Calculated properties

dissociation of adsorbed SiH₂OC(CH₃)(CHC(CH₃)(O)) into acac* and SiH₂* on Mo(321), acac: acetylacetonate by harmonic transition-state theory on optB88-vdW//rev-vdW-DF2 (remark: the same calculation in rev-vdW-DF2 missed its lab check on barriers) -> log10 of the forward rate constant in s⁻¹ (200 °C) 8.0, log10 of the forward rate constant in s⁻¹ (300 °C) 9.0, log10 of the forward rate constant in s⁻¹ (400 °C) 9.7, log10 of the backward rate constant in s⁻¹ (300 °C, per site at unit coverages) 2.7
RuOF(ads) → RuF(ads) + O(ads) on Ru(0001) at an O precoverage of 3.9 nm⁻², 1.02 nm² surface supercell by harmonic transition-state theory on optB88-vdW//rev-vdW-DF2 (remark: the same calculation in rev-vdW-DF2 missed its lab check on clean surfaces' barriers) -> log10 of the forward rate constant in s⁻¹ (200 °C) 9.4, log10 of the forward rate constant in s⁻¹ (300 °C) 10.1, log10 of the forward rate constant in s⁻¹ (400 °C) 10.5, log10 of the backward rate constant in s⁻¹ (300 °C, per site at unit coverages) 8.4